Within r2SCAN, Nb2MoWPt2Al10 (Fmm2, No. 42) is found to have an average DOS within approximately ±0.4 eV of the Fermi level of 0.415 states/eV per atom.
Within optPBE-vdW, Ag2SnSiTe4 (Ama2, No. 40) is found to have an average DOS within approximately ±0.4 eV of the Fermi level of 0.209 states/eV per atom.